Li2HgGeS2Se2 [No. 42], (001)-plane biaxial strain: +1%
functional: GW (G0W0 from HSE06)
calculated min. direct gap: 2.734 eV

PdO2F2 [No. 2], (100)-plane biaxial strain: +2.4%
functional: r²SCAN+D3(BJ)
calculated min. direct gap: 1.175 eV

Tl6WO12 [No. 148]
functional: HSE06
calculated min. direct gap: 1.372 eV
median ħω of optical transitions: 5.793 eV

C8O4Te2 [No. 58], (001)-plane biaxial strain: +2%
functional: HSE06+D3
calculated min. direct gap: 1.707 eV

W2MoS4Se2 [No. 187]
functional: HSE06
calculated min. direct gap: 1.686 eV

Sr4BiBr5 [No. 12]
functional: BLYP
calculated min. direct gap: 1.575 eV

Ba2SrZr2PbO9 [No. 164]
functional: evGW@r²SCAN
calculated min. direct gap: 5.338 eV

Al8PAs5Sb2 [No. 160]
functional: HSE06
calculated min. direct gap: 1.504 eV

MgCdZn4Te6 [P3m1]
functional: PBEsol+D3(BJ)
calculated min. direct gap: 0.860 eV

AlGaP2Te4Se4 [No. 1], uniaxially strained by +1% along [100]
functional: HSE06
calculated min. direct gap: 1.504 eV
elastic strain energy: 0.391 meV atom⁻¹
longitudinal stress in uniaxial tension (+) or compression (−): 0.411 GPa

SeO2 [No. 19], strained +3.6% in shear between [100] and [001]
functional: B1WC
calculated min. direct gap: 4.726 eV

Cs2MgCdAg2S4 [No. 21]
functional: AM05
calculated min. direct gap: 2.324 eV

PdS2O5 [No. 15], (010)-plane biaxial strain: +2.4%
functional: GW (G0W0 from PBEsol)
calculated min. direct gap: 2.602 eV

chalcopyrite AgInSe2 [No. 122], uniaxially strained by +2.4% along [001]
functional: GW (G0W0 from HSE06)
calculated min. direct gap: 0.992 eV
median ħω of optical transitions: 5.078 eV
expt.: unstrained AgInSe2 (I-42d): band gap = 1.2 eV

In2Al3As4P [No. 119]
functional: HSE06
calculated min. direct gap: 1.784 eV

CsLiZrF6 [No. 149], (0001)-plane biaxial strain: -3%
functional: DSH
calculated min. direct gap: 12.94 eV